Simulation summary

| compound | symmetry | system | method | remark | net magnetization [μB/atom] |
|---|---|---|---|---|---|
| Ti₂Cu₃Si | P6₃/mmc | - | DFT (LDA) | - | 0.00 |
| MnFeAl | I4mm | (100) face, 9.3 Å thick | DFT-PBEsol | doubtful | 0.54 |
| Fe2O3 | R-3c | (10-11) surface, 7.8 Å film | WC | - | 0.78 |
| AlB2-type chromium diboride | P6/mmm | (10-11) face, 7.7 Å thick | DFT-PBEsol | - | 0.09 |
| ZrNb₄Mn₅ | P4/mmm | (110) face, 8.6 Å thick | hybrid DFT (HSE06) | - | 0.73 |
| Pt2Ni3 | Pm | - | HISS | - | 0.79 |
| MnPd2In | Fm-3m | (110) surface, 4.5 Å film | DFT (r2SCAN) | - | 1.20 |
| WIr₂Co | Ama2 | - | v2-sregTM | - | 0.23 |
| V₂FeCoPtNi₃ | Imm2 | - | DFT (r2SCAN) | - | 0.79 |
| ScMnCo₂C | P4/mmm | - | DFT-PBEsol | - | 0.39 |
| WFe₂Ni | I-4m2 | - | r2SCAN+rVV10 | - | 0.83 |
| TiWMoCo₅ | Amm2 | - | DFT (r2SCAN) | - | 0.36 |
| Fe3Ge | Pm-3m | (311) surface, 4.3 Å film | DFT (r2SCAN) | doubtful: the cells may differ in a second way, such as a distortion that only some of them made, so their differences needn't come from the stated change | 2.06 |
| WCo5 | P-62m | - | hybrid DFT (HSE06) | doubtful: the cells may be in different spin or electronic states, so their differences needn't come from the stated change | 1.37 |
| RuCo4Ni2 | I4mm | - | rVV10 | - | 0.93 |
| Ag₂MoBr₆ | R-3 | 2D form, 1L | DFT (LDA) | - | 0.22 |
| Mn₃Sn₂ | - | (10-11)-cut slab, thickness ≈ 9 Å, Ga substituted for the outermost Sn | DFT (r2SCAN) | doubtful: the result may owe much to the strain of another method's geometry | 1.69 |
| CoNi₂CuPt | C2 | - | DFT (r2SCAN) | - | 0.72 |
| CrRuIrGa | F-43m | (110) face, 10.5 Å thick | DFT (r2SCAN) | not the ground state | 0.59 |
| Y₆FeSn₂ | P-62m | (10-10) face, 13.9 Å thick | hybrid DFT (HSE06) | - | 0.12 |
| Ti4MnBi2 | I4/mcm | (101) surface, 8.9 Å film | DFT-PBEsol | - | 0.00 |
| ilmenite-type sodium manganese trichloride | - | (10-11) face, 5.4 Å thick | DFT (r2SCAN) | - | 1.00 |
| FeCo₄Ni₄ | I4/mmm | - | rev-vdW-DF2 | - | 1.28 |
| Co3AgAl4 | Im-3m | - | DFT (r2SCAN) | - | 0.30 |
| CrAg₈ | I4/mmm | (001) face, 6.1 Å thick | DFT (r2SCAN) | - | 0.52 |
| Nb₂Co₇ | C2/m | (001) face, 11.7 Å thick | DFT (r2SCAN) | doubtful | 1.07 |
| orthorhombic BFO | - | (001) face, 10.7 Å thick | hybrid DFT (HSE06) | not the ground state | 1.00 |
| Fe₅Pt₂Pd₂Ni | P4mm | - | hybrid DFT (HSE06) | - | 1.83 |
| Ti₂Rh₃ | - | (001)-cut slab, thickness ≈ 8 Å, Co substituted for the outermost Rh | DFT (LDA) | - | 0.00 |
| Ir₂CoZn | - | (100)-cut slab, thickness ≈ 9 Å, Mn substituted for the outermost Co | DFT-PBEsol | doubtful | 0.26 |
| Ta₂CrS₅Se | Cm | - | OFR2 | - | 0.22 |
| LaCrCl₂F₄ | I4/mmm | - | hybrid DFT (HSE06) | - | 0.38 |